Task: estimate the RPBE//rev-vdW-DF2 result for dissociation of adsorbed SiH2Br into SiH2* and Br* on Si-terminated t-WSi2(112) (tetragonal).
Answer: reaction barrier measured from the adsorbed reactant 0.50 eV

Task: estimate the r2SCAN+rVV10 result for TiO2 (anatase) (pseudomorphic (100) layer, biaxial strain ε_∥ = +0.5%, Imma) (remark: not checked against measurements).
Answer: mean titanium–ligand distance 1.948 Å, shortest Ti bond length 1.925 Å, effective coordination number of Ti 6, maximum displacement of titanium atoms from their ideal sites 0.01 Å and maximum displacement of oxygen atoms from their ideal sites 0.01 Å

Q: What does BEEF-vdW on rev-vdW-DF2 geometries give for an ordered monolayer of the thiol C10H5F17S (R-SH → RS* + H*, R = 1H,1H,2H,2H-perfluorodecyl, H* on a surface anion) on clean (-111) surface of monoclinic HfO2 (coverage 3.44 molecules nm⁻², 3 per surface cell) (remark: not checked against measurements; protons moved, so the layer isn't quite the equation's product)?
A: The grafting energy per molecule from the vapour onto the ungrafted surface (favourable when negative) is -1.72 eV.

Task: estimate the r2SCAN result for an O atom (bonded to 2 In, 1 Ga and 1 Zn; 3.14 Å from the defect) at an O vacancy (charge 0; the missing O was bonded to 1 In and 2 Ga; nearest metals Ga at 1.6 Å, Ga at 1.8 Å, In at 2.3 Å, Zn at 2.9 Å and Zn at 3.0 Å) in glassy InGaZnO4 (remark: not checked against measurements; a learned potential made the glass; with the core hole its sign may differ).
Answer: initial-state contribution to the O 1s binding energy shift from the average over O atoms in the defect-free film 0.03 eV and defect-induced initial-state shift in the O 1s binding energy of the same atom 0.07 eV

Task: estimate the PBEsol result for the 180° domain wall on (100) in polar orthorhombic (Pca21) Hf0.5Zr0.5O2 (with the tetragonal pattern reversed and the polar layers in register, cations ordered in planes that alternate along c, at -1% biaxial strain across the polar axis) (remark: not checked against measurements).
Answer: domain wall energy density 206.3 mJ/m², barrier for the whole wall to move one step with oxygen crossing the cation plane 43.5 mJ/m² and wall polarization change ΔP, with oxygen crossing the cation layer 132.8 μC cm⁻²

Q: What does CCSD(T)//ωB97X-D3(BJ) give for gaseous CH2 (name: methylene) (remark: not checked against measurements)?
A: The vertical ionization energy is 10.38 eV, the vertical EA is 0.16 eV and the vertical detachment energy of the anion is 1.02 eV.

Q: What does transition-state theory on rev-vdW-DF2//r2SCAN+rVV10 give for the reaction Al (adatom) + Ge (top layer) → Al (top layer) + Ge (adatom) (an adatom's exchange into the top layer) on clean Ge(001) 2×1 (2.56 nm² surface cell) (remark: not checked against measurements)?
A: The base-10 logarithm of the barrier-crossing rate constant in s⁻¹ at 300 °C is 8.9, the base-10 logarithm of the barrier-crossing rate constant in s⁻¹ at 400 °C is 9.5 and the base-10 logarithm of the barrier-crossing rate constant in s⁻¹ at 500 °C is 9.9.

Q: What does PBE0-D3(BJ)/SMD//B3LYP-D4 give for the aqueous cleavage of the Si-Si bond of Si(SiH3)(PH2)(OH)-SiH3 (a cluster model of silicon with phosphorus) by OH⁻ (3 extra explicit H2O, [etchant] = 1 M, associative pathway) (remark: this method missed its lab check)?
A: The ΔG of the product complex vs. separated reactants (25 °C) is -85.2 kJ/mol.

Task: estimate the PBEsol result for the Σ55 (756)[11-2] symmetric tilt grain boundary in fcc Ir (remark: not checked against measurements).
Answer: work of separation (W_sep) 4.27 J/m2

Q: What does r2SCAN give for interstitial Ru in α-Al2O3 in R-3c (charge +2) (remark: such values missed their lab check)?
A: The O 1s binding-energy shift from the defect-free crystal in the initial-state approximation (average of 6 atoms 2.0 Å from the defect center) is 1.73 eV and the O 1s initial-state CLS (binding-energy scale, perfect-crystal reference) of one atom at a distance of 3.3 Å from the defect centre is 0.81 eV.

Task: estimate the a collision-limit estimate on ωB97M(2)//PBE0-D3(BJ) result for the gas-phase reaction Ga(hmds)3 → Ga(hmds)2 + hmds (hmds: bis(trimethylsilyl)amido) (remark: not checked against measurements).
Answer: upper bound on log10(k∞/s⁻¹) at 200 °C -19.6, upper bound on log10(k∞/s⁻¹) at 300 °C -11.9 and upper bound on log10(k∞/s⁻¹) at 400 °C -6.6

Q: What does r2SCAN+rVV10 give for As on B's site in h-BN in P63/mmc?
A: The number of unpaired electrons in the +2 charge state is 0.0, the number of unpaired electrons in the +1 charge state is 1, the number of unpaired electrons in the 0 charge state is 0.0, the number of unpaired electrons in the -2 charge state is 0.0 and the m_loc(As), q = +1, PAW-sphere projection is 0.22 Bohr magnetons.

Q: What does RPBE give for Al-for-Si substitution at the B20 CoSi(001)//O-terminated α-quartz SiO2(0001) coincidence interface (area per solute 1.54 nm², supercell with 8:7 surface cells, rotation angle 0°, in-plane strains in SiO2 of 2.9% and 1.8%) (remark: the same calculation in r2SCAN missed its lab check; an idealized interface, with no sites tried inside the SiO2; the partner has distorted; the host has moments that may be an artifact; the interface was relaxed in a higher electronic state; the conductor would break within itself first; the fracture surfaces are metastable; the bare oxygen-rich face may have a lower form)?
A: The change in Griffith work of interfacial separation per solute atom (Rice-Wang, negative if embrittling), solute on the CoSi fracture surface is 0.52 eV.

Task: estimate the DD-RSH-CAM result for a substitutional Mg impurity at the Al site in ordered In0.125Al0.875N in Cm (atomically ordered alloy, substitution at the 2a Wyckoff site, 4 neighbouring N atoms, average site–N distance 1.91 Å) (remark: a further charge may be stable; this method missed its lab check).
Answer: most positive stable charge state 0.00 e and lowest stable net charge -1 e

Q: What does rev-vdW-DF2 give for the reaction Cu(cod)* + O* → Cu* + cyclo[CH(O)CH2CH2CHCHCH2CH2CH]* on Cu(111) (cod: 1,5-cyclooctadiene) (remark: this method puts whole depositions too far uphill)?
A: The reaction energy E_rxn, non-interacting separate adsorbates is 0.87 eV.

Task: estimate the LAK on r2SCAN geometries result for an O atom (bonded to 3 In and 1 Zn; 3.33 Å from the defect) at an O vacancy holding one H (charge +1; as H on metal; the missing O was bonded to 3 In and 1 Zn; nearest metals Zn at 1.8 Å, In at 2.1 Å, In at 2.5 Å, In at 2.6 Å and Zn at 3.6 Å) in amorphous oxide with a metal composition of In:Ga:Zn = 3:1:2 (remark: such values missed their lab check; a learned potential made the glass; the sign means little, as η is near 1).
Answer: ¹⁷O quadrupolar coupling constant C_Q 1.28 MHz

Q: What does r2SCAN give for the C-H pair (C_i–H_i) in diamond cubic silicon (charge -1, C1 symmetry, local vibrational mode: the 5th highest of 6)?
A: The mode kinetic energy fraction on the defect C is 0.70, the squared amplitude of the normalized mass-weighted eigenvector on a Si atom 1.88 Å from the defect C is 0.17, the squared amplitude of the normalized mass-weighted eigenvector on a Si atom 1.89 Å from the defect C is 0.07, the mode kinetic energy fraction on the defect H is 0.04 and the tilt of the defect C atom's oscillation direction away from ⟨100⟩ is 20 °.

Q: What does r2SCAN+rVV10 give for AlMeCl2 adsorbed on amorphous SiO2 with 4.1 OH per nm² (intact molecule, surface coverage 0.69 nm^-2) (remark: one small patch, and a learned potential made the glass; the surface is metastable, as it has a lower form)?
A: The Bader net charge on the adsorbed molecule or its fragments is 0.06 e and the E_vac(after adsorption) − E_vac(before adsorption) is 0.47 eV.

Task: estimate the one-shot HSE06 on r2SCAN+rVV10 orbitals and geometries result for a free-standing (0001) film of 10 cation layers cut from layered hexagonal (P63/mmc) ZnO (pristine surface, indexed using lattice parameters 3.4, 3.4 and 4.4 Å) (remark: not checked against measurements; the k-mesh can miss a band edge).
Answer: electron affinity measured from the bulk E_C to the mean of the two surface vacuum levels 3.96 eV

Q: What does rev-vdW-DF2//r2SCAN+rVV10 give for the reaction [C4H10O3P]* + MoCl5 → Cl* + [C4H10O3P]MoCl4* at a full inhibitor layer of butylphosphonic acid (bound by BuPO3H2 → PC4H10O3* + ½ H2; 5.7 per nm²), less one molecule per cell, on bare Ru(0001) surface (1.57 nm² supercell) (remark: not checked against measurements; includes a rearrangement of the surface; other bonds change too; the reference layer relaxed to a lower form)?
A: The reaction energy from the separated reactants to the adsorbed products is -2.85 eV.

Q: What does r2SCAN+rVV10 give for a freestanding (001)-oriented tetragonal ZrO2 (P42/nmc) thin film with a thickness of 12 cation layers (pristine surface, indexed using lattice parameters 3.6, 3.6 and 5.2 Å) (remark: this method missed its lab check)?
A: The Δd_1,2/d_bulk (cation layers counted from the surface, average of both surfaces) is 1.7 %, the Δd_2,3/d_bulk (cation layers counted from the surface, average of both surfaces) is 0.9 %, the Δd_3,4/d_bulk (cation layers counted from the surface, average of both surfaces) is 0.4 %, the Δd_4,5/d_bulk (cation layers counted from the surface, average of both surfaces) is 0.3 %, the Δd_5,6/d_bulk (cation layers counted from the surface, average of both surfaces) is 0.2 % and the Δd_6,7/d_bulk (cation layers counted from the surface, average of both surfaces) is 0.2 %.

Q: What does rev-vdW-DF2 give for an adlayer of atomic Sc on Sc/Si-terminated ScSi(010) (axes c < a < b) (surface cell area 1.16 nm²) (remark: not checked against measurements; lies above a mixture of thinner and denser layers in rev-vdW-DF2)?
A: The ΔE_f per adsorbate at 3.4 nm^-2 vs. Sc(s), mean is 0.64 eV and the ΔE_f per adsorbate at 8.6 nm^-2 vs. Sc(s), mean is 0.27 eV.

Q: What does r2SCAN-D4//ωB97X-D3(BJ) give for the gas-phase dissociative electron attachment e⁻ + Al(tBu) → Al⁻ + tBu (remark: not checked against measurements)?
A: The thermochemical threshold at 0 K is 1.56 eV.

Q: What does LAK with a full core hole on r2SCAN geometries give for an O atom (neighbours Ga at 1.87 Å (which has 4 O), Zn at 1.88 Å (3 O), Zn at 1.91 Å (4 O); 2.86 Å from the defect) at an O vacancy (charge +2; the missing O was bonded to 2 In and 2 Zn; nearest metals In at 2.4 Å, Zn at 2.5 Å, Zn at 2.5 Å, In at 2.7 Å and Zn at 3.0 Å) in amorphous oxide with a metal composition of In:Ga:Zn = 5:1:3 (1 eV line broadening, absolute energy scale set by the measured peak of ZnO) (remark: not checked against measurements; a learned potential made the glass)?
A: The maximum cross-section σ_max of the 1st of 4 O K-edge absorption peaks is 0.88 Mb, the σ_abs at O K-edge peak 2 of 4 is 0.83 Mb, the O K-edge XAS peak height (absolute cross section, 3rd of 4 peaks) is 0.51 Mb and the O K-edge absorption cross section at the 4th of 4 peaks is 0.42 Mb.

Q: What does RPBE ΔSCF on r2SCAN+rVV10 geometries give for an O atom (bonded to H and C, and to W of the surface) of intact adsorbed MeOH on pristine W(110) (adsorbed at an areal density of 0.88/nm²) (remark: not checked against measurements)?
A: The core-level O 1s binding-energy shift (relative to O bonded to H and C in gaseous MeOH, after adding the adsorbate-free surface's work function) is -0.86 eV.

Q: What does r2SCAN give for the C-H pair (C_N–H_i) in w-aluminum nitride (defect charge of 0) (remark: such values missed their lab check, which had only other elements)?
A: The Al 2p binding-energy shift from the defect-free crystal in the initial-state approximation (average of 3 atoms 1.9 Å from the defect center) is -0.10 eV, the Al 2p initial-state CLS (binding-energy scale, perfect-crystal reference) of one atom at a distance of 2.5 Å from the defect centre is 0.16 eV, the Al 2p binding-energy shift from the defect-free crystal in the initial-state approximation (average of 3 atoms 3.1 Å from the defect center) is 0.06 eV, the Al 2p initial-state CLS (binding-energy scale, perfect-crystal reference) of one atom at a distance of 3.3 Å from the defect centre is 0.08 eV and the Al 2p binding-energy shift from the defect-free crystal in the initial-state approximation (average of 2 atoms 4.8 Å from the defect center) is -0.06 eV.

Q: What does r2SCAN give for oxygen trapped by the rhodium vacancy in rhodium silicide (RhSi) in Pnma (O coordinated by 3 Si)?
A: The Bader charge on O is -1.74 e and the QTAIM atomic basin volume of O is 11.4 Å³.

Q: What does LDA give for Sc-doped polar orthorhombic HfO2 (Pca2₁) with Sc on 6.25% of cation sites and charge-compensating vacancies on 1.56% of O sites ((111) film, +3% biaxial strain, one Hf30Sc2O63 SQS) (remark: not checked against measurements)?
A: The unit-cell dimension a is 5.235 Å, the lattice parameter b is 5.036 Å and the lattice constant c is 5.060 Å.

Q: What does transition-state theory on rev-vdW-DF2//r2SCAN+rVV10 give for the reaction Ru(EtCp)2 → Ru(EtCp)* + EtCp* (Ru(EtCp)2 = bis(ethylcyclopentadienyl)ruthenium) at a full inhibitor layer of bis(dimethylamino)dimethylsilane (bound by SiMe2(NMe2)2 → SiC6H17N2* + ½ H2; 0.7 per nm²) on bare Co(0001) surface (10 Pa gas pressure, 1.47 nm² cell) (remark: not checked against measurements; from a constrained structure, not a true saddle; the inhibitors move aside, over an unknown barrier; with estimated vibrations)?
A: The log10 of the net rate per site in s⁻¹ at 150 °C, for this reaction in the absence of competing ones is 4.1, the log10 of the net rate per site in s⁻¹ at 250 °C, for this reaction in the absence of competing ones is 3.7 and the log10 of the net rate per site in s⁻¹ at 350 °C, for this reaction in the absence of competing ones is 2.7.

Task: estimate the scalar-relativistic ωB97M-V result for an isolated Ar⁰–Ga⁰ atom pair (lowest potential curve found, separated-atom asymptote set to zero) (remark: not checked against measurements).
Answer: V(r = 1.1 Å) 62.15 eV, V(r = 1.2 Å) 42.16 eV, V(r = 1.3 Å) 28.62 eV, V(r = 1.4 Å) 19.51 eV, V(r = 1.5 Å) 13.41 eV and V(r = 1.6 Å) 9.304 eV

Task: estimate the BEEF-vdW on rescaled rev-vdW-DF2 geometries result for As in place of one Si atom in the top plane of the Mo/Si-terminated tetragonal MoSi2(110) surface (remark: the same calculation in rev-vdW-DF2 missed its lab check on pure metals).
Answer: ΔE_sub (As from AsH3(g) − 3/2 H2(g), Si to Si(s)) -0.57 eV and E_seg (vs. equivalent site 4.5 Å deep, negative when this site is preferred) -0.76 eV

Q: What does r2SCAN with a full core hole give for an O atom (neighbours In at 2.14 Å (which has 5 O), In at 2.18 Å (6 O), In at 2.29 Å (4 O), In at 2.34 Å (6 O); 2.76 Å from the defect) at an O vacancy (charge 0; the missing O was bonded to 3 In; nearest metals In at 1.7 Å, In at 2.0 Å, In at 2.1 Å, In at 3.7 Å and In at 3.7 Å) in amorphous indium-gallium oxide (3:1 In:Ga) (1 eV line broadening, absolute energy scale set by the measured peak of ZnO) (remark: such values missed their lab check; a learned potential made the glass; the structure isn't a minimum in HSE06; it may ionize in a larger cell)?
A: The X-ray absorption onset E_onset at the O K edge (0.25 Mb criterion) is 531.19 eV, the normalized first moment of the O K-edge XAS spectrum over 528–548 eV is 537.62 eV, the position of the 1st of 3 absorption peaks at the O K edge is 533.3 eV, the photon energy of O K-edge absorption peak 2 of 3 is 535.3 eV and the O K-edge photoabsorption peak location (no. 3 of 3) is 537.3 eV.